Simulation summary

We ran DFT-PBEsol on Bi1 Ca1 Mn2 Sb1 (space group P3m1) and found that its largest spin moment on one atom is 3.773 μB.